Compound & Case & Theory & Remark & Result \\
\hline
pristine p(2×2)-reconstructed Si(100) with buckled dimers & N atom (bonded to 2 C and Si, and to Si of the surface; one of 2 alike) of intact adsorbed SiH2(NEt2)2, coverage 0.42 per nm² & PBEsol ΔSCF on r2SCAN+rVV10 geometries & not checked against measurements; partly dissociated, with a bond stretched by over 18%; at best metastable, as a reacted form is lower & ΔE_B(N 1s) vs. N bonded to 2 C and Si in gas-phase SiH2(NEt2)2 0.35 eV \\
beta-gallium oxide & Ti at the Ga position, charge 0, spin 1/2, on the Ga site with 6 O at a mean 2.00 Å, about Cs symmetry, nucleus: Ga with 6 O at 1.93 to 2.07 Å, 3.07 Å from the atom with the most spin, mean of 2 alike & DFT-HSE06 & the isotropic part lacks core polarization & ⁶⁹Ga isotropic hyperfine coupling 124 MHz; axial hyperfine coupling constant b of ⁶⁹Ga (with A∥ = a + 2b) 1.33 MHz \\
α-alumina & complex of F at the O position and Ge at the Al position, charge -1, spin 1/2, about C1 symmetry, nucleus: Al with 6 O at 1.87 to 2.03 Å, 3.03 Å from the atom with the most spin & DD-PBE0 on HSE06 geometries & this charge is never the stable one & ²⁷Al quadrupolar coupling constant 3.34 MHz; spin-up minus spin-down electron count in the atom's Voronoi cell 0.044 electrons \\
otherwise H-covered 3C-SiC(001)-2×1 & reaction SiH3* → SiH2* + H* (decomposition of an adsorbed fragment; the group's H moves to a surface Si atom that is bonded to its site) at the two atoms of one dimer (Si-SiH3 and bare Si), 1.52 nm² cell & r2SCAN+rVV10 & this method missed its lab check on barriers & activation energy 1.12 eV; reverse reaction barrier 1.08 eV \\
bare Ta(110) surface & reaction Et* + H* → C2H6 (ligand's removal by adsorbed hydrogen; following C2H6 → Et* + H*), 1.23 nm² cell & RPBE//r2SCAN+rVV10 & not checked against measurements & net reaction energy to the desorbed, separated products 0.53 eV; ΔE_rxn (adsorbed products, before desorption) 0.72 eV; energy required to desorb the gaseous product -0.19 eV \\
tetragonal (P42/nmc) ZrO2 with La on 6.25% of the cation sites, Sc on 6.25% of the cation sites and compensating vacancies on 3.12% of the O sites & stress-free, one quasi-random Zr28La2Sc2O62 cell & DFT-PBEsol & not checked against measurements; the tetragonal cell is distorted, and is tetragonal only on average; the atoms moved further after the cell was relaxed, which leaves some stress & shortest axis of the pseudocubic unit cell 5.109 Å; intermediate-length cell edge in the pseudocubic setting 5.110 Å; longest cell edge in the pseudocubic setting 5.165 Å \\
amorphous ternary oxide containing indium and zinc in a mole ratio of 1 to 2 & O atom (neighbours Zn at 1.97 Å (which has 4 O), Zn at 2.03 Å (4 O), In at 2.05 Å (4 O), Zn at 2.05 Å (4 O)), defect-free, quenched sample 5, 1 eV broadening, energy scale calibrated to ZnO's measured peak & r2SCAN with half a core hole & such values missed their lab check; a learned potential made the glass & onset energy of the oxygen K-edge NEXAFS spectrum at the 0.25 Mb level 531.44 eV; centroid energy of the O K-edge absorption spectrum between 528 and 548 eV 538.64 eV; location of the 1st of 2 maxima in the O K-edge absorption cross-section 534.8 eV; position of the 2nd of 2 oxygen K-edge absorption peaks 537.5 eV \\
defect complex of an oxygen vacancy and an added hydrogen atom near the a-ZrO2/a-Al2O3 heterointerface & 0.9 Å into the amorphous Al2O3 from interface 1 & TASK & one site in one model; the passivant doesn't stay bonded at the defect; a nearby site is lower; a lower state of another sort isn't counted; includes a wider rearrangement of the stack; its depth differs with its charge; the same calculation in HSE06 missed its lab check & (+3/+1) charge transition level above the a-ZrO2 VBM 2.15 eV \\
N_2O≡As in place of N_2O≡Si• near the interface of Si4O5N2 on Si(001) & 4.1 Å into the amorphous Si4O5N2 from interface 1 & DFT-HSE06 & one site in one model; this method missed its lab check & isotropic As-75 hyperfine coupling constant of the atom with the largest spin density, charge state -1 -18.0 MHz \\
m-HfO2(010) sandwiched by Mo(110) electrodes & O atom (bonded to 4 Hf at 2.10 to 2.33 Å; 2.4 Å from the defect's centre; 4.1 Å into the monoclinic HfO2(010) from the electrode's outer plane) at H on O's site (1.8 Å into the monoclinic HfO2(010) from the electrode's outer plane) in a stack & PBEsol ΔSCF on r2SCAN geometries & atoms' shifts narrowly missed their lab check; one small model of the interface; atoms move off their sites; the oxide's binding energies are probably too high & O 1s CEBE (zero at E_F, scale calibrated to one measured line) 531.30 eV \\
decomposition of SiHCl3* to SiCl3* + H* on Co/Si-terminated CoSi(100) preloaded with 1.9 (EtCp)/nm² & 1.56 nm² cell & r2SCAN+rVV10//rev-vdW-DF2 & the same calculation in rev-vdW-DF2 missed its lab check on clean surfaces' barriers; the slab's lower magnetic state isn't used; it binds differently on the clean surface; the clean surface's cell may differ in width; the clean surface's value is doubtful & transition-state energy relative to that on the clean surface, both referenced to the gas phase 1.18 eV \\
reaction Zr(CH3O)(MeCp)2(CH2)* → Zr(CH3O)(MeCp)2* + CH2* on Si-terminated ZrSi2(021) (axes c < a < b) & - & r2SCAN+rVV10//rev-vdW-DF2 & the same calculation in rev-vdW-DF2 missed its lab check & activation energy (E_a) relative to the adsorbed reactant state 0.71 eV \\